Calculated properties

Formula; Space group; System; Theory; Remark; Result
CdAlSbTe; R3m; -; HSE; -; calculated minimum vertical band gap 1.666 eV
zirconium germanate; Cmmm; +1.5% biaxial strain in the (001) plane, other dimensions held; HSE; -; "calculated minimum vertical band gap 3.016 eV; E_strained − E_unstrained 7.008 meV/atom; mean in-plane stress σ_∥ (positive = tensile) 6.809 GPa"
RuSi4P4; P1; -; BLYP; -; calculated minimum vertical band gap 1.682 eV
GeBiTe3; R-3; on the lattice of SiBiTe3; rVV10; doubtful: the gap is so narrow that the bands may be crossed or inverted; calculated minimum vertical band gap 0.110 eV